DFT results

| Crystal | Space group | Functional | Remark | Formation energy [eV per atom] |
|---|---|---|---|---|
| Hg4ZnS4Te | Imm2 | r2SCAN | - | -0.33 |
| MgVI4 | R-3m | rVV10 | - | -1.10 |
| ZnAlPO | Pca21, no. 29 | PBEsol+D3 | doubtful: it includes the strain energy of another functional's geometry | -1.08 |
| Lu3Ag2Al | P-3m1, no. 164 | r2SCAN | - | -0.36 |
| Sr2Se3S3 | P1 | PBEsol | - | -1.04 |
| La2ScAg3 | P4/mmm, no. 123 | HSE06 | - | -0.25 |
| WRu2Cu | Fm-3m, no. 225 | LDA | - | 0.11 |
| La4SnS3 | I4/mmm, no. 139 | PBEsol | - | -1.82 |